DFT results

At the SOGGA level, MoPt2Ge3 [Pmc21] shows a density of states within about 0.4 eV of the Fermi energy of 0.264 states/eV per atom.
At the r2SCAN level, an In_Tl center in Hf2TlC MAX phase (1 in 8) shows a density of states within about 0.4 eV of the Fermi energy of 0.242 states/eV per atom.
At the r2SCAN level, Cu substituting for Ni in YNiSi [I41md] (1 in 10) shows a density of states within about 0.4 eV of the Fermi energy of 0.645 states/eV per atom.
At the mBEEF level, a Nb_Hf center (12-fold site) in Hf6GeAs2 [P31m] (1 in 18) shows a density of states within about 0.4 eV of the Fermi energy of 0.539 states/eV per atom.
At the BEEF-vdW level, a neutral Pd_Pt center in PtPdGe4 [R-3m] (24-atom cell) shows a density of states within about 0.4 eV of the Fermi energy of 0.416 states/eV per atom.
At the PBEsol level, a Ni_Co center (3-fold site) in Mn2Co21B6 [Fm-3m] (1 in 21) shows a density of states within about 0.4 eV of the Fermi energy of 1.190 states/eV per atom, a spin polarisation near the Fermi level of -20.55 %, a total magnetic moment per cell of 24.77 μB and a maximum local spin moment of 2.697 μB.
According to PBEsol, Zr2PdZn2 [P4/mbm] has a density of states within about 0.4 eV of the Fermi energy of 0.793 states/eV per atom.
According to LDA, trigonal BaSi2 [P-3m1] has a density of states within about 0.4 eV of the Fermi energy of 0.373 states/eV per atom.